NbSi₁₅B₈P₈ (space group C2, monoclinic), (221̄) surface; DFT-r2SCAN (remark: may be polar); surface formation energy: 1.7 J m-2